First-principles data

r²SCAN predicts that a (20-21)-oriented CoSn-type NiIn surface (non-spin-polarized) has a surface energy γ of 1.33 J/m^2.
r²SCAN predicts that the (111) facet of Zr2TiSi (zirconium titanium silicide) (P42/n) has a surface energy γ of 1.84 J/m^2.
r²SCAN predicts that the (31-2) facet of W-Pt compound WPt3 (C2/m) has a surface energy γ of 2.22 J/m^2.
r²SCAN gives the (010) surface of AlSi2C2N (Cmc21) a surface energy γ of 2.53 J/m^2.
r²SCAN gives the (101) facet of TiCdAl2As4 (titanium cadmium aluminum arsenide) (I-4) (remark: may be polar) a surface energy γ of 0.92 J/m^2.
r2SCAN+rVV10 gives the (10-11) surface of KTaN2 (R-3m) a surface energy γ of 1.06 J/m^2.
r²SCAN predicts that the (211) surface of KAl3O5 (P212121) (remark: may be polar) has a surface energy γ of 1.24 J/m^2.
r2SCAN+rVV10 predicts that a (0001)-oriented NaNbSeS surface (P63mc) (remark: may be polar) has a surface energy γ of 0.86 J/m^2.
r²SCAN predicts that the (111) facet of In3AlO6 (indium aluminum oxide) (Pnma) has a surface energy γ of 1.29 J/m^2.
r²SCAN predicts that the (0001) facet of Mg3Zr4N7 (magnesium zirconium nitride) (R3m) has a surface energy γ of 1.60 J/m^2.
r2SCAN+rVV10 gives the (10-14) surface of Ir2Si3S3 (R-3) a surface energy γ of 1.48 J/m^2.
r2SCAN+U gives the (10-11) facet of CoAl3O6 (cobalt aluminum oxide) (R-3c) (non-spin-polarized) a surface energy γ of 1.90 J/m^2.
r2SCAN+rVV10 predicts that the (01-12) surface of Cs4AsO3 (R-3m) has a surface energy γ of 0.21 J/m^2.
r²SCAN predicts that the (110) facet of TaO2(NO3) (Immm) (remark: perhaps lowered by a distortion) has a surface energy γ of 0.02 J/m^2.
r²SCAN gives the (111) facet of Sr-Sc-Mg compound SrSc8Mg23 (P4/mmm) a surface energy γ of 0.93 J/m^2.
r²SCAN predicts that a (010)-oriented GdAg11GaAs3Se16 surface (Cm) (remark: perhaps lowered by a distortion) has a surface energy γ of 0.29 J/m^2.
r²SCAN gives the (01-12) surface of LaZr2N3 (P-3m1) a surface energy γ of 1.29 J/m^2.
r²SCAN gives the (010) facet of AgInZrF8 (silver indium zirconium fluoride) (Cc) a surface energy γ of 0.54 J/m^2.
r²SCAN gives the (010) surface of SnIrBr5 (C2/m) a surface energy γ of 0.04 J/m^2.
r²SCAN predicts that the (10-11) facet of LiBaP (lithium barium phosphide) (P63/mmc) (remark: may be polar) has a surface energy γ of 0.86 J/m^2.
r2SCAN+U predicts that the (11-1) facet of Al3VO6 (aluminum vanadium oxide) (P-1) has a surface energy γ of 1.70 J/m^2.
r²SCAN gives the (0001) facet of MgTiO2 (magnesium titanium oxide) (P63/mmc) a surface energy γ of 2.18 J/m^2.
r2SCAN+rVV10 gives a (110)-oriented tetragonal TlInSe2 surface (I4/mcm) (remark: may be polar) a surface energy γ of 0.72 J/m^2.
r²SCAN gives a (103)-oriented chalcopyrite GaAlP2 surface a surface energy γ of 1.25 J/m^2.
r2SCAN+rVV10 predicts that a (001)-oriented SiCl2 surface (Pnma) has a surface energy γ of 0.08 J/m^2.
r2SCAN+U+rVV10 gives a (10-11)-oriented Cr(HF2)3 surface (R-3) a surface energy γ of 0.38 J/m^2.
r2SCAN+rVV10 gives the (10-1) facet of ZnTiN2 (zinc titanium nitride) (P21) a surface energy γ of 1.60 J/m^2.
LDA gives the (0001) facet of AuScHf2N2 (gold scandium hafnium nitride) (P63/mmc) a surface energy γ of 2.22 J/m^2.
r²SCAN predicts that the (1-11) facet of Mn-Fe-Ga compound MnFe4Ga (P-1) has a surface energy γ of 2.15 J/m^2.
r²SCAN gives the (21-2) surface of ZnBeSi2N4 (Pc) a surface energy γ of 2.35 J/m^2.
r²SCAN gives a (21-30)-oriented NiAs-type PtBi surface (P63/mmc) a surface energy γ of 0.71 J/m^2.
r²SCAN gives the (133) facet of Ni-Pt-Al compound NiPt6Al2 (Fmmm) a surface energy γ of 1.72 J/m^2.